Simulation summary

formula & space group & system & theory & density of states within about 0.4 eV of the Fermi level [states/eV per atom] \\
\hline
NiCu$_{5}$Al$_{6}$ & Cmmm, no. 65 & - & v2-sregTM & 0.222 \\
YTi$_{2}$Rh$_{2}$ & I4/mmm, no. 139 & neutral hydrogen at an interstitial site, supercell of 25 atoms & DFT-PBEsol & 0.860 \\